Zr₃Co₂Ir (space group Cmmm, no. 65) was studied in r²SCAN, where its electrons per atom (filled shells, Zr 4d) equals 3.1, its band centre from the Fermi level (filled shells, Zr 4d) equals -2.63 eV, its electrons per atom (filled shells, Co 3d) equals 7.7, its band centre from the Fermi level (filled shells, Co 3d) equals -2.49 eV, its electrons per atom (filled shells, Ir 5d) equals 7.9 and its band centre from the Fermi level (filled shells, Ir 5d) equals -3.54 eV.
HfRhPtIn (space group F-43m, no. 216) was studied in r²SCAN, where its electrons per atom (filled shells, Hf 5d) equals 2.8, its band centre from the Fermi level (filled shells, Hf 5d) equals -3.46 eV, its electrons per atom (filled shells, Rh 4d) equals 8.4, its band centre from the Fermi level (filled shells, Rh 4d) equals -2.63 eV, its electrons per atom (filled shells, Pt 5d) equals 8.9 and its band centre from the Fermi level (filled shells, Pt 5d) equals -4.11 eV.
CaYbNBr (space group R3m, no. 160) was studied in r²SCAN, where its electrons per atom (filled shells, Yb 5d) equals 1.2, its band centre from the valence band top (filled shells, Yb 5d) equals -3.95 eV, its electrons per atom (filled shells, Yb 4f) equals 13.8, its band centre from the valence band top (filled shells, Yb 4f) equals -0.12 eV, its electrons per atom (filled shells, N 2p) equals 4.5 and its band centre from the valence band top (filled shells, N 2p) equals -3.23 eV.
Within r²SCAN, BaNd₂O₄ (space group Pnma, no. 62) is found to have an electrons per atom (filled shells, Ba 5p) of 5.9, a band centre from the valence band top (filled shells, Ba 5p) of -10.81 eV, an electrons per atom (filled shells, Nd 5d) of 1.3, a band centre from the valence band top (filled shells, Nd 5d) of -1.74 eV, an electrons per atom (filled shells, O 2p) of 5.0 and a band centre from the valence band top (filled shells, O 2p) of -1.16 eV.
Within r²SCAN, UIr₂Zn₂₀ (space group Fd-3m, no. 227) is found to have an electrons per atom (filled shells, U 6d) of 4.6, a band centre from the Fermi level (filled shells, U 6d) of -2.51 eV, an electrons per atom (filled shells, U 5f) of 3.0, a band centre from the Fermi level (filled shells, U 5f) of -0.56 eV, an electrons per atom (filled shells, Ir 5d) of 8.6 and a band centre from the Fermi level (filled shells, Ir 5d) of -3.30 eV.
Within r²SCAN, Ti₂PdPtAl₂ (space group P-6m2, no. 187) is found to have an electrons per atom (filled shells, Ti 3d) of 2.8, a band centre from the Fermi level (filled shells, Ti 3d) of -1.91 eV, an electrons per atom (filled shells, Pd 4d) of 9.3, a band centre from the Fermi level (filled shells, Pd 4d) of -3.99 eV, an electrons per atom (filled shells, Pt 5d) of 8.9 and a band centre from the Fermi level (filled shells, Pt 5d) of -4.37 eV.
Within r²SCAN, Sc₂RhAl (space group Fm-3m, no. 225) is found to have an electrons per atom (filled shells, Sc 3d) of 1.8, a band centre from the Fermi level (filled shells, Sc 3d) of -2.11 eV, an electrons per atom (filled shells, Rh 4d) of 8.3, a band centre from the Fermi level (filled shells, Rh 4d) of -2.74 eV, an electrons per atom (filled shells, Al 3p) of 2.6 and a band centre from the Fermi level (filled shells, Al 3p) of -2.46 eV.
Within r²SCAN, Mg₅In₂Sn (space group I4/mmm, no. 139) is found to have an electrons per atom (filled shells, In 5s) of 1.4, a band centre from the Fermi level (filled shells, In 5s) of -5.55 eV, an electrons per atom (filled shells, In 5p) of 2.9, a band centre from the Fermi level (filled shells, In 5p) of -3.11 eV, an electrons per atom (filled shells, Sn 5s) of 1.8 and a band centre from the Fermi level (filled shells, Sn 5s) of -7.59 eV.
Sr₂Ag₂Al₃ (space group C2/m, no. 12) was studied in r²SCAN, where its electrons per atom (filled shells, Ag 4d) equals 9.8, its band centre from the Fermi level (filled shells, Ag 4d) equals -5.75 eV, its electrons per atom (filled shells, Al 3p) equals 2.7 and its band centre from the Fermi level (filled shells, Al 3p) equals -2.58 eV.
Within r²SCAN, Ba2Mg2Zn15 (space group R-3m) is found to have an electrons per atom (filled shells, Ba 5p) of 6.0, a band centre from the Fermi level (filled shells, Ba 5p) of -13.24 eV, an electrons per atom (filled shells, Zn 3d) of 10 and a band centre from the Fermi level (filled shells, Zn 3d) of -7.49 eV.
Within r²SCAN, Ti2Zn2Al7 (space group C2/m) is found to have an electrons per atom (filled shells, Ti 3d) of 3.2, a band centre from the Fermi level (filled shells, Ti 3d) of -1.52 eV, an electrons per atom (filled shells, Zn 3d) of 9.9, a band centre from the Fermi level (filled shells, Zn 3d) of -7.87 eV, an electrons per atom (filled shells, Al 3p) of 2.3 and a band centre from the Fermi level (filled shells, Al 3p) of -3.65 eV.
LaSc₃S₆ (space group P2₁/m, no. 11) was studied in r²SCAN, where its electrons per atom (filled shells, La 5d) equals 1.8, its electrons per atom (filled shells, La 4f) equals 0.2, its band centre from the valence band top (filled shells, La 4f) equals -1.91 eV, its electrons per atom (filled shells, Sc 3d) equals 1.6, its electrons per atom (filled shells, S 3p) equals 4.8 and its band centre from the valence band top (filled shells, S 3p) equals -2.52 eV.
Within r²SCAN, GdZn3As3 (space group P63/mmc) is found to have an electrons per atom (filled shells, Gd 5d) of 2.0, an electrons per atom (filled shells, Gd 4f) of 7.1, a band centre from the valence band top (filled shells, Gd 4f) of -5.85 eV, an electrons per atom (filled shells, Zn 3d) of 10, a band centre from the valence band top (filled shells, Zn 3d) of -7.54 eV and an electrons per atom (filled shells, As 4s) of 1.7.
TaSe2 (space group P-1) was studied in r2SCAN+rVV10, where its electrons per atom (filled shells, Ta 5d) equals 3.9, its electrons per atom (filled shells, Se 4p) equals 4.3 and its band centre from the Fermi level (filled shells, Se 4p) equals -3.63 eV.
GdYPBr₂ (space group P3m1, no. 156) was studied in r2SCAN+rVV10, where its electrons per atom (filled shells, Gd 5d) equals 2.0, its electrons per atom (filled shells, Gd 4f) equals 7.1, its band centre from the Fermi level (filled shells, Gd 4f) equals -5.92 eV, its electrons per atom (filled shells, Y 4d) equals 1.9, its band centre from the Fermi level (filled shells, Y 4d) equals -3.65 eV and its electrons per atom (filled shells, P 3p) equals 3.9.
CaOs₂O₆ (space group P-31m, no. 162) was studied in r²SCAN, where its electrons per atom (filled shells, Os 5d) equals 5.3, its band centre from the valence band top (filled shells, Os 5d) equals -4.29 eV, its electrons per atom (filled shells, O 2p) equals 4.9 and its band centre from the valence band top (filled shells, O 2p) equals -4.22 eV.